## PdTe$_2$ (palladium ditelluride) (space group P-3m1, #164), biaxial ε$_∥$ = +2.4%, (0001) plane
RPBE results
density of states within about 0.2 eV of the Fermi level: 0.499 states/eV per atom
mean Fermi velocity: 5.984 10⁵ m/s
energy relative to the unstrained cell: 9.485 meV/atom
mean in-plane stress, positive in tension: 2.369 GPa

## ZnMgO$_2$ (space group P3m1, #156)
DFT-PBEsol results
shear modulus (Hill average): 43.16 GPa
Young's modulus (Hill average): 116.8 GPa
energy relative to the P-4m2 structure: -13.06 meV/atom
Poisson's ratio (Hill average): 0.353
longitudinal speed of sound in a polycrystal: 6.683 km/s

## Ru$_2$Ta (space group Fd-3m, #227)
DFT (r2SCAN) results
computed band gap: 0.00 eV

## TiW$_2$Ta$_2$C$_5$ (space group I4/mmm, #139)
DFT-PBEsol results
volume: 10.5 Å³ per atom

## Al3N2P (space group P3m1)
TPSS results
density of states within about 0.4 eV of the Fermi level: 0.100 states/eV per atom

## PbZrO$_3$ (lead zirconate) (space group Amm2, #38)
DFT (LDA) results
remark: doubtful: it includes the strain energy of another functional's geometry
formation energy: -2.79 eV per atom

## In$_2$Sc$_5$N$_7$ (space group C2/m, #12), biaxial ε$_∥$ = +0.8%, (010) plane
DFT-PBEsol results
energy relative to the unstrained cell: 1.908 meV/atom
mean in-plane stress, positive in tension: 3.502 GPa

## Pd$_3$Co$_3$Fe$_2$ (space group R-3m, #166)
DFT-PBEsol results
computed band gap: 0.00 eV

## TaScBa$_2$O$_6$ (space group Fm-3m, #225)
MACE-MPA-0 (machine-learned potential) results
formation energy: -3.34 eV per atom

## SnSe$_2$ (tin diselenide) (space group Fd-3m, #227), at the lattice parameters of SnS$_2$
DFT (r2SCAN) results
mean distance to the nearest neighbour: 2.662 Å
mean distance from the Se site to its 3 nearest neighbours: 2.662 Å

## AlGaN$_2$ (space group P3m1, #156)
HSE06@PBE results
computed smallest direct gap: 4.113 eV

## titanium dioxide(B), -1.5% uniaxial strain parallel to [010]
Buckingham (force field) results
energy relative to the unstrained cell: 2.568 meV/atom
uniaxial stress, positive in tension: -4.630 GPa